Calculated properties

At the DFT-HSE06 level, Hf6C3N2O (100) (C2/m) (20.5 Å film) (remark: doubtful: it includes the strain energy of another functional's geometry) shows a specific surface energy of 2.0 J/m2. According to DFT-r2SCAN, wolframite-type magnesium molybdate (001) (P2/c) (9.8 Å film) has a specific surface energy of 0.9 J/m2. According to DFT-PBEsol, CdSiN2 (010) (Pna2_1) (10.0 Å film) has a specific surface energy of 1.9 J/m2. According to PET-OMat-S (machine-learned potential), the (10-10) surface of Sc6ZnTe2 (P-62m) (6.7 Å film) has a specific surface energy of 0.8 J/m2.